First-principles data

| Crystal | Space group | Functional | Remark | Result |
|---|---|---|---|---|
| Rb2S3 | Cmc21 | r2SCAN+rVV10 and r2SCAN | signs depend on the cell's orientation | piezoelectric matrix element e15 (stress-charge form) -0.01 C m⁻²; piezoelectric matrix element e24 (stress-charge form) -0.04 C m⁻²; piezoelectric matrix element e31 (stress-charge form) 0.18 C m⁻²; piezoelectric matrix element e32 (stress-charge form) -0.02 C m⁻²; piezoelectric matrix element e33 (stress-charge form) -0.04 C m⁻² |
| LaCuO3 | Ama2 | r2SCAN | signs depend on the cell's orientation | piezoelectric matrix element e15 (stress-charge form) -0.26 C m⁻²; piezoelectric matrix element e24 (stress-charge form) -0.06 C m⁻²; piezoelectric matrix element e31 (stress-charge form) -0.26 C m⁻²; piezoelectric matrix element e32 (stress-charge form) -0.33 C m⁻²; piezoelectric matrix element e33 (stress-charge form) -0.25 C m⁻² |
| čejkaite (sodium uranyl tricarbonate) | Cc, #9 | r2SCAN | signs depend on the cell's orientation | piezoelectric matrix element e11 (stress-charge form) 0.17 C m⁻²; piezoelectric matrix element e12 (stress-charge form) -0.15 C m⁻²; piezoelectric matrix element e13 (stress-charge form) 0.02 C m⁻²; piezoelectric matrix element e15 (stress-charge form) -0.04 C m⁻²; piezoelectric matrix element e24 (stress-charge form) 0.03 C m⁻²; piezoelectric matrix element e26 (stress-charge form) -0.21 C m⁻² |
| MgAgAs-type ScAuSn | - | r2SCAN | signs depend on the cell's orientation | piezoelectric matrix element e14 (stress-charge form) 0.23 C m⁻² |
| MgCdZn₂Te₄ | I4̄2m, #121 | r2SCAN+rVV10 and r2SCAN | signs depend on the cell's orientation | piezoelectric matrix element e14 (stress-charge form) 0.05 C m⁻²; piezoelectric matrix element e36 (stress-charge form) 0.02 C m⁻² |
| BaSnS₂ | Pm, #6 | r2SCAN+rVV10 and r2SCAN | signs depend on the cell's orientation | piezoelectric matrix element e31 (stress-charge form) -0.16 C m⁻²; piezoelectric matrix element e32 (stress-charge form) 0.02 C m⁻²; piezoelectric matrix element e33 (stress-charge form) -0.09 C m⁻²; piezoelectric matrix element e35 (stress-charge form) -0.26 C m⁻² |
| AgZnAsS₃ | Cc, #9 | r2SCAN | signs depend on the cell's orientation | piezoelectric matrix element e31 (stress-charge form) 0.16 C m⁻²; piezoelectric matrix element e32 (stress-charge form) 0.31 C m⁻²; piezoelectric matrix element e33 (stress-charge form) 0.40 C m⁻²; piezoelectric matrix element e35 (stress-charge form) 0.02 C m⁻² |
| BaTa₂N₄ | Cc, #9 | r2SCAN | signs depend on the cell's orientation | piezoelectric matrix element e31 (stress-charge form) -0.14 C m⁻²; piezoelectric matrix element e32 (stress-charge form) -0.29 C m⁻²; piezoelectric matrix element e33 (stress-charge form) -0.95 C m⁻²; piezoelectric matrix element e35 (stress-charge form) -0.11 C m⁻² |
| SrCrSeO₆ | C2, #5 | r2SCAN and HSE06 | signs depend on the cell's orientation | piezoelectric matrix element e14 (stress-charge form) 0.10 C m⁻²; piezoelectric matrix element e16 (stress-charge form) 0.58 C m⁻²; piezoelectric matrix element e21 (stress-charge form) 0.15 C m⁻²; piezoelectric matrix element e22 (stress-charge form) 0.32 C m⁻²; piezoelectric matrix element e23 (stress-charge form) 0.15 C m⁻²; piezoelectric matrix element e25 (stress-charge form) -0.06 C m⁻² |
| CaLaMnSnO₆ | P1, #1 | r2SCAN+U and HSE06 | signs depend on the cell's orientation | piezoelectric matrix element e11 (stress-charge form) -0.05 C m⁻²; piezoelectric matrix element e12 (stress-charge form) 0.30 C m⁻²; piezoelectric matrix element e13 (stress-charge form) 0.19 C m⁻²; piezoelectric matrix element e14 (stress-charge form) -0.02 C m⁻²; piezoelectric matrix element e15 (stress-charge form) -0.10 C m⁻²; piezoelectric matrix element e16 (stress-charge form) 0.00 C m⁻² |
| SrCa(CO3)2 | Pmc21 | r2SCAN | signs depend on the cell's orientation | piezoelectric matrix element e15 (stress-charge form) 0.21 C m⁻²; piezoelectric matrix element e24 (stress-charge form) 0.10 C m⁻²; piezoelectric matrix element e31 (stress-charge form) 0.17 C m⁻²; piezoelectric matrix element e32 (stress-charge form) 0.27 C m⁻²; piezoelectric matrix element e33 (stress-charge form) -0.14 C m⁻² |
| InGaVF₆ | P312, #149 | r2SCAN+U and HSE06 | signs depend on the cell's orientation | piezoelectric matrix element e14 (stress-charge form) -0.03 C m⁻²; piezoelectric matrix element e22 (stress-charge form) -0.05 C m⁻² |
| ZnS (zinc sulphide) | P3m1, #156 | r2SCAN | signs depend on the cell's orientation | piezoelectric matrix element e15 (stress-charge form) -0.09 C m⁻²; piezoelectric matrix element e22 (stress-charge form) 0.00 C m⁻²; piezoelectric matrix element e31 (stress-charge form) -0.10 C m⁻²; piezoelectric matrix element e33 (stress-charge form) 0.16 C m⁻² |
| kuksite (Pb₃Zn₃(TeO₆)(PO₄)₂) | - | r2SCAN | signs depend on the cell's orientation | piezoelectric matrix element e11 (stress-charge form) 0.47 C m⁻²; piezoelectric matrix element e14 (stress-charge form) 0.33 C m⁻² |
| ordered Cd₀.₈Zn₀.₂O | I4, #79 | r2SCAN | signs depend on the cell's orientation | piezoelectric matrix element e14 (stress-charge form) 0.00 C m⁻²; piezoelectric matrix element e15 (stress-charge form) 0.09 C m⁻²; piezoelectric matrix element e31 (stress-charge form) -0.03 C m⁻²; piezoelectric matrix element e33 (stress-charge form) -2.40 C m⁻² |
| VOF₂ (vanadium oxydifluoride) | P1, #1 | r2SCAN+U and HSE06 | signs depend on the cell's orientation | piezoelectric matrix element e31 (stress-charge form) 0.02 C m⁻²; piezoelectric matrix element e32 (stress-charge form) -0.10 C m⁻²; piezoelectric matrix element e33 (stress-charge form) -0.07 C m⁻²; piezoelectric matrix element e34 (stress-charge form) 0.12 C m⁻²; piezoelectric matrix element e35 (stress-charge form) 0.51 C m⁻²; piezoelectric matrix element e36 (stress-charge form) 0.43 C m⁻² |